{"formula": "trigonal TiSSe", "sg": "P3m1, no. 156", "xc": "PBE+D3(BJ)", "elastic constant C13 [GPa]": 15.06, "elastic constant C33 [GPa]": 52.67, "elastic constant C44 [GPa]": 20.31}
{"formula": "IrCu", "sg": "P4/mmm", "xc": "PBEsol", "elastic constant C13 [GPa]": 227.4, "elastic constant C33 [GPa]": 266.6, "elastic constant C44 [GPa]": 117.4, "Poisson's ratio (Hill average)": 0.357, "longitudinal speed of sound in a polycrystal [km/s]": 4.742, "transverse speed of sound in a polycrystal [km/s]": 2.235}
{"formula": "hcp Al", "xc": "PBE", "elastic constant C13 [GPa]": 53.35, "elastic constant C33 [GPa]": 107.4, "elastic constant C44 [GPa]": 10.05, "Poisson's ratio (Hill average)": 0.379, "longitudinal speed of sound in a polycrystal [km/s]": 6.217, "transverse speed of sound in a polycrystal [km/s]": 2.748, "measured": "Al (Fm-3m): longitudinal speed of sound 6420 m/s (298 K, rolled), transverse speed of sound 3.1 km/s (torsion wave in bar); Al (fcc, Fm-3m): Poisson's ratio 0.35"}
{"formula": "rhombohedral strontium silicide (SrSi2)", "sg": "R-3m, no. 166", "xc": "PBEsol", "elastic constant C13 [GPa]": 23.09, "elastic constant C33 [GPa]": 134.9, "elastic constant C44 [GPa]": 41.87, "Poisson's ratio (Hill average)": 0.212, "longitudinal speed of sound in a polycrystal [km/s]": 5.995, "transverse speed of sound in a polycrystal [km/s]": 3.626}
{"formula": "rhombohedral Hg2TeS", "sg": "R-3m, no. 166", "xc": "PBE", "elastic constant C13 [GPa]": 46.33, "elastic constant C33 [GPa]": 73.66, "elastic constant C44 [GPa]": 13.71, "Poisson's ratio (Hill average)": 0.390, "longitudinal speed of sound in a polycrystal [km/s]": 2.809, "transverse speed of sound in a polycrystal [km/s]": 1.194}
{"formula": "tetragonal hafnium niobium carbide (HfNbC2)", "sg": "P4/mmm, no. 123", "xc": "LDA", "elastic constant C13 [GPa]": 114.5, "elastic constant C33 [GPa]": 705.5, "elastic constant C44 [GPa]": 190.1, "Poisson's ratio (Hill average)": 0.205, "longitudinal speed of sound in a polycrystal [km/s]": 7.474, "transverse speed of sound in a polycrystal [km/s]": 4.551}
{"formula": "trigonal ZnSiCS", "sg": "P3m1, no. 156", "xc": "PBEsol", "elastic constant C13 [GPa]": 59.36, "elastic constant C33 [GPa]": 330.9, "elastic constant C44 [GPa]": 64.62, "Poisson's ratio (Hill average)": 0.242, "longitudinal speed of sound in a polycrystal [km/s]": 7.791, "transverse speed of sound in a polycrystal [km/s]": 4.547}
{"formula": "tetragonal Na6O2BrI", "sg": "P4/mmm, no. 123", "xc": "PBE", "elastic constant C13 [GPa]": 16.58, "elastic constant C33 [GPa]": 57.32, "elastic constant C44 [GPa]": 20.89}